ZrPtS₄ (zirconium platinum sulfide) [P2/m], +1.2% strain applied along the [010] axis / PBE+D3(BJ) / d_max from S to its first coordination shell 2.561 angstrom / mean ε_trans -0.377 %
SSe₂Zn₃ [Cmc2₁], (100) in-plane biaxial strain of -1.5% / r2SCAN / d_max from S to its first coordination shell 2.329 angstrom / out-of-plane strain normal to (100) 1.277 %
S₂Se₂SnW [P2/m], external pressure of 1 GPa / rev-vdW-DF2 / d_max from S to its first coordination shell 2.682 angstrom / ΔV/V0 -2.740 %
HfZrTa₂S₈ (hafnium zirconium tantalum sulfide) [P2/m], -1% strain applied along the [010] axis / PBE+D3(BJ) / d_max from S to its first coordination shell 2.551 angstrom / mean ε_trans 0.157 %
MoSnS₄ (molybdenum tin sulfide) [Cmmm] / r2SCAN / d_max from S to its first coordination shell 2.901 angstrom
ordered W₀.₂₅Mo₀.₇₅S₂ [Imm2], (010) in-plane biaxial strain of -1% / PBE+D3(BJ) / d_max from S to its first coordination shell 2.399 angstrom / out-of-plane strain normal to (010) 0.346 %
MnS₂ (manganese sulfide) [Pnnm], -0.75% strain applied along the [100] axis / PBEsol / d_max from S to its first coordination shell 2.314 angstrom / mean ε_trans 0.204 %
Mo₂STe₇W₂ [Pm], -2% strain applied along the [100] axis / rev-vdW-DF2 / d_max from S to its first coordination shell 2.455 angstrom / mean ε_trans 0.417 %
ordered ZnS₀.₇₅Te₀.₂₅ [Cm], external pressure of 6 GPa / PBE / d_max from S to its first coordination shell 2.359 angstrom / ΔV/V0 -8.037 %
Mo4S3Se2Te3 [Pm], +1% biaxial strain in the (001) plane / PBE+D3(BJ) / d_max from S to its first coordination shell 2.431 angstrom / out-of-plane strain normal to (001) -0.478 %
ordered SnS₁.₅Se₀.₅ [Pmc2₁], -1% strain applied along the [010] axis / PBE+D3(BJ) / d_max from S to its first coordination shell 2.606 angstrom / mean ε_trans 0.262 %
ZrWS2 [Pmm2], -3% uniaxial strain along [010] / PBE / d_max from S to its first coordination shell 2.572 angstrom / mean ε_trans 1.096 %